Computed values

In₈Se₅S₃ (space group P3m1), [11̄00]–[112̄0] shear strain: +2.25%
functional: PBE+D3(BJ)
theoretical energy gap: 0.45 eV

Zr4S2Se3Te3 (space group P3m1)
functional: r²SCAN
remark: doubtful: the gap is so narrow that the bands may be crossed or inverted
theoretical energy gap: 0.13 eV

Ge9Si (space group I-4m2), +0.75% shear strain between [100] and [001]
functional: r2SCANh
remark: doubtful: the step to a band edge, which was taken from another method's bands, may not hold here
theoretical energy gap: 0.89 eV

tungsten molybdenum oxide W₃MoO₁₂ (space group P4/mmm)
functional: LDA
theoretical energy gap: 0.21 eV

gallium aluminum antimonide GaAlSb₂ (space group P4̄m2)
functional: WC
theoretical energy gap: 0.39 eV

cubic LaAlO3 (space group Pm-3m), -1.5% biaxial strain in the (001) plane
functional: PBE+D3
theoretical energy gap: 3.23 eV
experiment: unstrained LaAlO3 (perovskite): band gap = 5.6 eV (d-state bandgap)

HfSiC2 (space group P63mc), +1.6% biaxial strain in the (0001) plane
functional: HSE06@PBE
theoretical energy gap: 1.95 eV

WMo3S4Se4 (space group P3m1), +1.8% shear strain between [11-20] and [1-100]
functional: GFN1-xTB (tight binding)
remark: doubtful: the gap is so narrow that the bands may be crossed or inverted
theoretical energy gap: 0.09 eV

cesium potassium chloride Cs₃K₂Cl₅ (space group P4/mmm)
functional: LDA
theoretical energy gap: 4.47 eV

h-BN (space group P63/mmc), -1% uniaxial strain along [1-100]
functional: HSE06@PBE
theoretical energy gap: 4.83 eV
experiment: unstrained BN (hexagonal (α-BN), P63/mmc): band gap = 6.0 eV (approximate)

TaVO5 (space group I4mm)
functional: PBEsol
remark: doubtful: the gap is so narrow that the bands may be crossed or inverted
theoretical energy gap: 0.10 eV

Ni₂Al intermetallic (space group P3̄m1), uniaxial ε_[112̄0] = +4.5%, ε⊥ = 0
functional: r2SCAN+rVV10
theoretical energy gap: 0.00 eV

TaFeO₂Se₂ (space group P2/m)
functional: HSE06
theoretical energy gap: 0.00 eV

scandium gallium oxide ScGaO₃ (space group R32), same cell size and shape as InGaO₃
functional: PBEsol
theoretical energy gap: 3.33 eV

As₂S₂Te (space group I4₁md)
functional: r2SCAN+D3(BJ)
theoretical energy gap: 1.58 eV

Ti4C3N (space group R-3m), +2.4% biaxial strain in the (0001) plane, other dimensions held
functional: PBEsol
theoretical energy gap: 0.00 eV